Calculated properties

Zn at the Σ = 5 (310)[001] symmetric tilt grain boundary in bcc Mo, dopant on Mo site, 6.37 dopant atoms/nm² by PBEsol + Landauer transport (remark: the same calculation in r2SCAN missed its lab check on pure metals' clean boundaries; the solute changed the boundary's structure; may not be converged) → specific resistance added to the clean boundary's 0.589 fΩ m², specific resistance 1.23 fΩ m², mean electron reflection probability 60.8 %, Landauer conductance per area 0.4958 ×10¹⁵ S/m²
F/Al(110) at a coverage of 1.1 atoms/nm², recoil ejection of AlF from the surface, one run with AlF recoiling as a unit at an initial 2.492 eV along the outward normal, bound to the surface by 7 Al–Al bonds, its Al starting 1.68 Å below the uppermost atom, 0.90 nm² supercell at 0 K by r²SCAN molecular dynamics → largest displacement in the slab (as the AlF comes clear) 0.19 Å
reaction Hf(CH3O)(MeCp)2* → Hf(CH3O)(MeCp)* + (MeCp)* on Si-terminated HfSi(210) (axes b < c < a) by r²SCAN+rVV10//rev-vdW-DF2 (remark: the same calculation in rev-vdW-DF2 missed its lab check; DFT didn't follow the whole path) → activation barrier from the adsorbed reactant 0.73 eV
the reaction CH2CHCCH* → CH2CHCC* + H* on Al-terminated Ni2Al3(10-11) by RPBE//rev-vdW-DF2 → activation barrier from the adsorbed reactant 1.63 eV, energy of the transition state relative to the gas-phase reactant -1.03 eV